Formula & Symmetry & System & Functional & Remark & Result \\
\hline
(11-20)-oriented PdNi surface & #187 & film thickness 9.3 Å & r2SCAN & doubtful: it includes the strain energy of another functional's geometry & surface formation energy 1.59 J/m2 \\
CaPbS2 & R-3m & (11-20) surface, 8.1 Å film & PBEsol & - & average distance from each atom to its closest neighbor 2.716 angstrom; height difference between the highest and lowest nuclei in the film 6.029 angstrom; minimum distance between any two atoms 2.688 angstrom \\
Ge4S2TeSe & Cm & - & rev-vdW-DF2 & - & electron effective mass m* 0.23 mₑ \\
MoIrCuAl6 & Cm & Au substituting for Cu, 1 in 4 & PBE & doubtful: it includes the strain energy of another functional's geometry & substitutional energy -0.79 eV \\
NbMoReS6 & #8 & 2D slab, 3-layer & PBE0 & doubtful & E_vac − E_VBM 5.95 eV \\
Ni2SbPS6 & #157 & - & r2SCAN & - & net magnetization 0.20 μB per atom \\
PbBi & - & (110) slab, slab thickness ca. 12 Å, Miller indices {100} referred to the underlying cubic lattice & PBE & - & calculated energy band gap 0.00 eV \\
MoNi & - & (110) slab, film thickness ~11 Å, {100}-oriented with respect to the parent cubic axes, Ag in place of the outermost Ni & PBEsol & - & calculated energy band gap 0.00 eV \\
(11-20)-oriented ordered Cd0.5Hg0.5Te surface & #156 & film thickness 9.2 Å & optB86b-vdW & - & calculated minimum direct band gap 1.130 eV \\
(100)-oriented Pt3Ge2 surface & #63 & film thickness 5.3 Å & PBE & - & surface formation energy 1.06 J/m2 \\
(110)-oriented thortveitite-type Sc2Si2O7 surface & - & film thickness 10.3 Å & PBEsol & - & calculated minimum direct band gap 4.074 eV \\
AuCuSn2 & #156 & Pb_{Sn} center (site 3 of 6), x_Pb = 16.7% & PBEsol & - & electronic DOS in a window of about ±0.4 eV centered on the Fermi energy 0.335 states/eV per atom \\